Relaxed structures from a DFT study of CH4 adsorbed on Co/Si-terminated CoSi(100) precovered with 6.8 CH3 per nm²

They can include metastable forms and reference structures, such as a clean host or a free molecule. Learned potentials proposed many of the starting structures, and made any amorphous part.

A slab (C9Co48H28Si48), relaxed in rev-vdW-DF2 with the first 48 atoms held:
133
Lattice="12.4992 0 0 -3.1248 9.3744 0 0 0 27.5" pbc="T T F"
Co 0 2.219 6
Co 6.25 2.219 6
Co 3.125 5.344 6
Co 9.374 5.344 6
Co 0 8.469 6
Co 6.25 8.469 6
Si 0.983 0 6.055
Si 7.232 0 6.055
Si 4.107 3.125 6.055
Si 10.357 3.125 6.055
Si 0.983 6.25 6.055
Si 7.232 6.25 6.055
Si 4.687 0.58 6.874
Si 10.937 0.58 6.874
Co 2.468 1.562 6.929
Co 8.718 1.562 6.929
Si 1.562 3.704 6.874
Si 7.812 3.704 6.874
Co -0.657 4.687 6.929
Co 5.593 4.687 6.929
Si -1.562 6.829 6.874
Si 4.687 6.829 6.874
Co 2.468 7.812 6.929
Co 8.718 7.812 6.929
Co 4.687 2.468 8.21
Co 10.937 2.468 8.21
Co 1.562 5.593 8.21
Co 7.812 5.593 8.21
Co -1.562 8.718 8.21
Co 4.687 8.718 8.21
Si 0.58 1.562 8.264
Si 6.829 1.562 8.264
Si 3.704 4.687 8.264
Si 9.954 4.687 8.264
Si 0.58 7.812 8.264
Si 6.829 7.812 8.264
Co 5.344 0 9.138
Co 11.594 0 9.138
Si 3.125 0.983 9.084
Si 9.374 0.983 9.084
Co 2.219 3.125 9.138
Co 8.469 3.125 9.138
Si 0 4.107 9.084
Si 6.25 4.107 9.084
Co -0.906 6.25 9.138
Co 5.344 6.25 9.138
Si 3.125 7.232 9.084
Si 9.374 7.232 9.084
Co 0.015 2.224 10.424
Co 6.264 2.223 10.425
Co 3.145 5.341 10.41
Co 9.394 5.341 10.41
Co 0.021 8.497 10.409
Co 6.269 8.498 10.409
Si 0.982 0.015 10.483
Si 7.231 0.015 10.484
Si 4.106 3.097 10.515
Si 10.356 3.097 10.514
Si 0.984 6.247 10.465
Si 7.233 6.247 10.466
Si 4.705 0.561 11.341
Si 10.955 0.561 11.339
Si 1.576 3.68 11.313
Si 7.825 3.68 11.313
Co -0.634 4.625 11.347
Co 5.615 4.626 11.349
Si -1.539 6.796 11.296
Si 4.711 6.797 11.297
Co 2.477 7.772 11.327
Co 8.726 7.771 11.327
Co 2.487 1.537 11.389
Co 8.736 1.538 11.389
Co 1.59 5.607 12.528
Co 7.839 5.606 12.529
Co -1.547 8.703 12.524
Co 4.703 8.706 12.527
Co 4.732 2.46 12.634
Co 10.982 2.46 12.631
Si 3.706 4.683 12.766
Si 9.956 4.683 12.763
Si 0.56 7.833 12.759
Si 6.81 7.835 12.76
Si 0.612 1.55 12.858
Si 6.862 1.548 12.86
Co -0.883 6.173 13.394
Co 5.368 6.176 13.395
Co 2.265 9.29 13.412
Co 8.519 9.29 13.408
Co 2.285 3.077 13.482
Co 8.535 3.079 13.482
Si 0.145 4.055 13.595
Si 6.392 4.055 13.596
Si 3.25 7.151 13.554
Si 9.499 7.15 13.552
Si 3.253 0.906 13.744
Si 9.508 0.907 13.742
C -0.431 4.891 15.235
C 5.809 4.892 15.235
H -0.911 5.945 15.158
H 5.354 5.958 15.158
C 2.623 7.877 15.231
C 8.873 7.878 15.23
H 2.253 8.969 15.206
H 8.519 8.974 15.206
C 2.498 3.543 15.412
C 8.771 3.566 15.402
C 2.717 0.422 15.53
C 9.004 0.438 15.541
H 2.513 4.629 15.593
H 8.787 4.653 15.577
H -0.317 8.705 15.645
H 1.676 0.715 15.727
H 1.787 7.315 15.672
H 8.031 7.323 15.667
H 5.967 8.722 15.662
H 7.971 0.739 15.762
H 3.444 3.113 15.767
H 9.718 3.135 15.755
H -1.193 4.315 15.774
H 5.032 4.328 15.763
H 6.684 5.036 15.883
H 0.447 5.054 15.872
H 3.477 7.916 15.924
H 9.725 7.904 15.925
H 1.678 3.095 15.995
H 7.954 3.123 15.989
H 3.368 0.916 16.267
H 9.676 0.935 16.259
H 5.779 1.873 16.402
C 5.767 1.803 17.499
H 5.691 0.75 17.797
H 6.693 2.231 17.903
H 4.905 2.358 17.891

A slab (C9Co48H28Si48), relaxed in rev-vdW-DF2 with the first 48 atoms held:
133
Lattice="12.4992 0 0 -3.1248 9.3744 0 0 0 27.5" pbc="T T F"
Co 0 2.219 6
Co 6.25 2.219 6
Co 3.125 5.344 6
Co 9.374 5.344 6
Co 0 8.469 6
Co 6.25 8.469 6
Si 0.983 0 6.055
Si 7.232 0 6.055
Si 4.107 3.125 6.055
Si 10.357 3.125 6.055
Si 0.983 6.25 6.055
Si 7.232 6.25 6.055
Si 4.687 0.58 6.874
Si 10.937 0.58 6.874
Co 2.468 1.562 6.929
Co 8.718 1.562 6.929
Si 1.562 3.704 6.874
Si 7.812 3.704 6.874
Co -0.657 4.687 6.929
Co 5.593 4.687 6.929
Si -1.562 6.829 6.874
Si 4.687 6.829 6.874
Co 2.468 7.812 6.929
Co 8.718 7.812 6.929
Co 4.687 2.468 8.21
Co 10.937 2.468 8.21
Co 1.562 5.593 8.21
Co 7.812 5.593 8.21
Co -1.562 8.718 8.21
Co 4.687 8.718 8.21
Si 0.58 1.562 8.264
Si 6.829 1.562 8.264
Si 3.704 4.687 8.264
Si 9.954 4.687 8.264
Si 0.58 7.812 8.264
Si 6.829 7.812 8.264
Co 5.344 0 9.138
Co 11.594 0 9.138
Si 3.125 0.983 9.084
Si 9.374 0.983 9.084
Co 2.219 3.125 9.138
Co 8.469 3.125 9.138
Si 0 4.107 9.084
Si 6.25 4.107 9.084
Co -0.906 6.25 9.138
Co 5.344 6.25 9.138
Si 3.125 7.232 9.084
Si 9.374 7.232 9.084
Co 0.015 2.224 10.424
Co 6.264 2.223 10.425
Co 3.145 5.341 10.41
Co 9.394 5.341 10.41
Co 0.021 8.497 10.409
Co 6.269 8.498 10.409
Si 0.982 0.015 10.483
Si 7.231 0.015 10.484
Si 4.106 3.097 10.515
Si 10.356 3.097 10.514
Si 0.984 6.247 10.465
Si 7.233 6.246 10.466
Si 4.705 0.561 11.341
Si 10.954 0.561 11.339
Si 1.576 3.68 11.313
Si 7.825 3.68 11.314
Co -0.634 4.625 11.347
Co 5.615 4.626 11.349
Si -1.539 6.796 11.296
Si 4.711 6.797 11.297
Co 2.477 7.772 11.328
Co 8.726 7.771 11.326
Co 2.487 1.537 11.389
Co 8.736 1.537 11.389
Co 1.59 5.607 12.528
Co 7.839 5.606 12.529
Co -1.547 8.703 12.523
Co 4.703 8.706 12.528
Co 4.732 2.46 12.634
Co 10.982 2.461 12.631
Si 3.706 4.684 12.765
Si 9.955 4.683 12.763
Si 0.56 7.833 12.759
Si 6.81 7.835 12.76
Si 0.612 1.55 12.858
Si 6.862 1.548 12.861
Co -0.884 6.173 13.393
Co 5.367 6.176 13.395
Co 2.265 9.29 13.412
Co 8.519 9.29 13.407
Co 2.285 3.078 13.482
Co 8.535 3.078 13.482
Si 0.145 4.054 13.595
Si 6.392 4.054 13.596
Si 9.499 7.15 13.552
Si 3.25 7.151 13.554
Si 3.253 0.906 13.743
Si 9.508 0.907 13.743
C -0.432 4.89 15.236
C 5.81 4.891 15.235
H -0.914 5.942 15.158
H 5.35 5.954 15.158
C 2.622 7.877 15.231
C 8.873 7.878 15.23
H 2.253 8.969 15.205
H 8.52 8.975 15.205
C 2.5 3.544 15.411
C 8.769 3.563 15.403
C 2.718 0.422 15.53
C 9.004 0.436 15.541
H 2.515 4.63 15.591
H 8.786 4.65 15.577
H -0.316 8.706 15.646
H 1.677 0.716 15.726
H 1.786 7.315 15.671
H 8.031 7.324 15.668
H 5.964 8.72 15.661
H 7.972 0.74 15.764
H 3.447 3.114 15.766
H 9.717 3.133 15.757
H -1.192 4.312 15.774
H 5.034 4.324 15.764
H 6.684 5.039 15.882
H 0.445 5.055 15.873
H 3.476 7.916 15.924
H 9.726 7.905 15.925
H 1.68 3.096 15.995
H 7.952 3.12 15.991
H 3.368 0.918 16.266
H 9.678 0.93 16.259
H 5.782 1.865 16.414
C 5.761 1.799 17.511
H 5.641 0.751 17.811
H 6.701 2.191 17.919
H 4.92 2.389 17.896

A slab (C9Co48H28Si48), relaxed in rev-vdW-DF2 with the first 48 atoms held:
133
Lattice="12.4992 0 0 -3.1248 9.3744 0 0 0 27.5" pbc="T T F"
Co 0 2.219 6
Co 6.25 2.219 6
Co 3.125 5.344 6
Co 9.374 5.344 6
Co 0 8.469 6
Co 6.25 8.469 6
Si 0.983 0 6.055
Si 7.232 0 6.055
Si 4.107 3.125 6.055
Si 10.357 3.125 6.055
Si 0.983 6.25 6.055
Si 7.232 6.25 6.055
Si 4.687 0.58 6.874
Si 10.937 0.58 6.874
Co 2.468 1.562 6.929
Co 8.718 1.562 6.929
Si 1.562 3.704 6.874
Si 7.812 3.704 6.874
Co -0.657 4.687 6.929
Co 5.593 4.687 6.929
Si -1.562 6.829 6.874
Si 4.687 6.829 6.874
Co 2.468 7.812 6.929
Co 8.718 7.812 6.929
Co 4.687 2.468 8.21
Co 10.937 2.468 8.21
Co 1.562 5.593 8.21
Co 7.812 5.593 8.21
Co -1.562 8.718 8.21
Co 4.687 8.718 8.21
Si 0.58 1.562 8.264
Si 6.829 1.562 8.264
Si 3.704 4.687 8.264
Si 9.954 4.687 8.264
Si 0.58 7.812 8.264
Si 6.829 7.812 8.264
Co 5.344 0 9.138
Co 11.594 0 9.138
Si 3.125 0.983 9.084
Si 9.374 0.983 9.084
Co 2.219 3.125 9.138
Co 8.469 3.125 9.138
Si 0 4.107 9.084
Si 6.25 4.107 9.084
Co -0.906 6.25 9.138
Co 5.344 6.25 9.138
Si 3.125 7.232 9.084
Si 9.374 7.232 9.084
Co 0.015 2.223 10.425
Co 6.265 2.224 10.424
Co 3.144 5.341 10.41
Co 9.395 5.341 10.41
Co 0.02 8.498 10.409
Co 6.27 8.497 10.409
Si 0.981 0.015 10.484
Si 7.231 0.015 10.483
Si 4.106 3.097 10.514
Si 10.356 3.097 10.515
Si 0.983 6.247 10.466
Si 7.234 6.247 10.465
Si 4.705 0.561 11.339
Si 10.954 0.561 11.341
Si 1.575 3.68 11.314
Si 7.826 3.68 11.313
Co -0.635 4.626 11.349
Co 5.616 4.625 11.347
Si -1.539 6.797 11.297
Si 4.711 6.796 11.296
Co 2.476 7.771 11.327
Co 8.727 7.772 11.327
Co 2.487 1.538 11.389
Co 8.737 1.537 11.389
Co 1.589 5.606 12.529
Co 7.84 5.607 12.528
Co -1.547 8.706 12.527
Co 4.702 8.703 12.524
Co 4.732 2.46 12.631
Co 10.982 2.46 12.633
Si 3.706 4.683 12.763
Si 9.956 4.683 12.766
Si 0.56 7.835 12.76
Si 6.809 7.833 12.759
Si 0.612 1.548 12.861
Si 6.862 1.55 12.858
Co -0.882 6.176 13.395
Co 5.366 6.173 13.394
Co 2.269 9.29 13.407
Co 8.515 9.29 13.412
Co 2.285 3.078 13.482
Co 8.534 3.077 13.482
Si 0.142 4.055 13.596
Si 6.395 4.055 13.595
Si 3.249 7.15 13.552
Si 9.5 7.151 13.554
Si 3.259 0.907 13.743
Si 9.502 0.906 13.744
C -0.44 4.892 15.235
C 5.818 4.891 15.235
H 5.339 5.945 15.158
H -0.895 5.957 15.158
C 2.623 7.877 15.23
C 8.872 7.877 15.231
H 2.269 8.974 15.206
H 8.502 8.968 15.205
C 8.748 3.544 15.412
C 2.521 3.566 15.402
C 2.756 0.438 15.541
C 8.965 0.422 15.53
H 8.762 4.63 15.593
H 2.537 4.653 15.577
H 5.934 8.706 15.646
H 7.923 0.713 15.724
H 1.781 7.322 15.667
H 8.037 7.314 15.672
H -0.28 8.722 15.662
H 1.722 0.737 15.762
H 3.468 3.135 15.756
H 9.694 3.114 15.766
H -1.217 4.328 15.763
H 5.056 4.315 15.774
H 0.434 5.037 15.883
H 6.696 5.054 15.872
H 3.475 7.904 15.925
H 9.726 7.917 15.924
H 1.703 3.123 15.99
H 7.928 3.096 15.995
H 3.427 0.936 16.259
H 9.613 0.919 16.267
H -0.468 1.857 16.389
C -0.484 1.788 17.485
H 11.866 0.742 17.782
H 0.468 2.151 17.89
H 11.193 2.4 17.877

A slab (C9Co48H28Si48), relaxed in rev-vdW-DF2 with the first 48 atoms held:
133
Lattice="12.4992 0 0 -3.1248 9.3744 0 0 0 27.5" pbc="T T F"
Co 0 2.219 6
Co 6.25 2.219 6
Co 3.125 5.344 6
Co 9.374 5.344 6
Co 0 8.469 6
Co 6.25 8.469 6
Si 0.983 0 6.055
Si 7.232 0 6.055
Si 4.107 3.125 6.055
Si 10.357 3.125 6.055
Si 0.983 6.25 6.055
Si 7.232 6.25 6.055
Si 4.687 0.58 6.874
Si 10.937 0.58 6.874
Co 2.468 1.562 6.929
Co 8.718 1.562 6.929
Si 1.562 3.704 6.874
Si 7.812 3.704 6.874
Co -0.657 4.687 6.929
Co 5.593 4.687 6.929
Si -1.562 6.829 6.874
Si 4.687 6.829 6.874
Co 2.468 7.812 6.929
Co 8.718 7.812 6.929
Co 4.687 2.468 8.21
Co 10.937 2.468 8.21
Co 1.562 5.593 8.21
Co 7.812 5.593 8.21
Co -1.562 8.718 8.21
Co 4.687 8.718 8.21
Si 0.58 1.562 8.264
Si 6.829 1.562 8.264
Si 3.704 4.687 8.264
Si 9.954 4.687 8.264
Si 0.58 7.812 8.264
Si 6.829 7.812 8.264
Co 5.344 0 9.138
Co 11.594 0 9.138
Si 3.125 0.983 9.084
Si 9.374 0.983 9.084
Co 2.219 3.125 9.138
Co 8.469 3.125 9.138
Si 0 4.107 9.084
Si 6.25 4.107 9.084
Co -0.906 6.25 9.138
Co 5.344 6.25 9.138
Si 3.125 7.232 9.084
Si 9.374 7.232 9.084
Co 0.015 2.224 10.424
Co 6.265 2.224 10.424
Co 3.145 5.341 10.41
Co 9.394 5.341 10.41
Co 0.02 8.497 10.409
Co 6.269 8.497 10.409
Si 0.981 0.014 10.484
Si 7.231 0.015 10.484
Si 4.107 3.096 10.514
Si 10.356 3.097 10.514
Si 0.984 6.247 10.466
Si 7.233 6.247 10.466
Si 4.704 0.561 11.341
Si 10.954 0.561 11.339
Si 1.577 3.68 11.313
Si 7.826 3.68 11.314
Co -0.634 4.625 11.348
Co 5.615 4.626 11.348
Si -1.539 6.796 11.298
Si 4.711 6.797 11.297
Co 2.477 7.771 11.328
Co 8.726 7.772 11.327
Co 2.487 1.537 11.386
Co 8.736 1.538 11.388
Co 1.59 5.606 12.528
Co 7.84 5.607 12.529
Co -1.547 8.705 12.527
Co 4.703 8.706 12.527
Co 4.733 2.46 12.631
Co 10.982 2.459 12.63
Si 3.706 4.683 12.764
Si 9.955 4.682 12.764
Si 0.56 7.833 12.761
Si 6.809 7.834 12.76
Si 0.614 1.549 12.861
Si 6.863 1.549 12.862
Co -0.885 6.173 13.396
Co 5.366 6.174 13.395
Co 2.267 9.29 13.41
Co 8.516 9.292 13.41
Co 2.287 3.075 13.481
Co 8.535 3.077 13.483
Si 0.148 4.051 13.591
Si 6.394 4.054 13.595
Si 3.249 7.151 13.554
Si 9.498 7.152 13.555
Si 3.255 0.908 13.746
Si 9.504 0.909 13.745
C -0.437 4.875 15.229
C 5.809 4.885 15.235
H -0.92 5.928 15.158
H 5.335 5.941 15.159
C 2.624 7.877 15.233
C 8.87 7.894 15.226
H 2.267 8.973 15.209
H 8.508 8.99 15.197
C 2.496 3.539 15.412
C 8.748 3.549 15.412
C 2.748 0.424 15.541
C 8.996 0.432 15.541
H 2.51 4.625 15.592
H 8.761 4.636 15.587
H -0.296 8.706 15.649
H 1.784 7.32 15.671
H 8.033 7.339 15.672
H 5.952 8.715 15.657
H 1.715 0.729 15.764
H 7.963 0.739 15.761
H 3.442 3.11 15.771
H 9.694 3.122 15.771
H -1.2 4.294 15.76
H 5.042 4.308 15.765
H 0.435 5.038 15.876
H 6.683 5.043 15.88
H 3.477 7.905 15.927
H 9.723 7.932 15.918
H 1.675 3.092 15.994
H 7.928 3.104 15.998
H 3.422 0.908 16.265
H 9.67 0.921 16.263
H 10.114 5.859 17.631
H -1.058 7.065 17.659
C -1.771 6.502 18.274
H 10.082 7.203 18.817
H -1.221 5.881 18.99
